Computed values

amorphous SiO$_{2}$ surface bearing 4.1 OH groups per nm², HfCl4 adsorbed on a full inhibitor layer of dichlorodimethylsilane (bound by SiMe2Cl2 + H* → SiC2H6Cl* + HCl; 2.8 per nm²), surface cell area 1.45 nm², p = 10 Pa / transition-state theory on rev-vdW-DF2//r2SCAN+rVV10 (remark: not checked against measurements; one patch of a glass that a learned potential made; the slab has a lower form; with estimated vibrations) / log10 θ$_{eq}$ of the intact molecule at 250 °C, neglecting reactions: -9.9
pristine W(110), (cyclopentadienyl)tris(dimethylamido)hafnium adsorbed on a full inhibitor layer of trimethoxy(phenyl)silane (bound by SiPh(OMe)3 → SiC9H13O3* + ½ H2; 1.3 per nm²), less one molecule per cell,, surface cell area 1.48 nm², p = 10 Pa / transition-state theory on rev-vdW-DF2//r2SCAN+rVV10 (remark: not checked against measurements; with estimated vibrations) / log10 θ$_{eq}$ of the intact molecule at 250 °C, neglecting reactions: -5.6
amorphous Si$_{3}$N$_{4}$ with 4.3×10¹⁴ cm⁻² NH$_{2}$ and 4.3×10¹⁴ cm⁻² NH, tetrakis(dimethylamido)hafnium adsorbed on a full inhibitor layer of pivalic acid (bound by tBuCOOH + NH2* → C5H9O2* + NH3; 3.4 per nm²), less one molecule per cell,, surface cell area 1.16 nm², p = 10 Pa / transition-state theory on r2SCAN+rVV10 (remark: not checked against measurements; one patch of a glass that a learned potential made; the slab has a lower form; with estimated vibrations) / log10 θ$_{eq}$ of the intact molecule at 250 °C, neglecting reactions: -8.8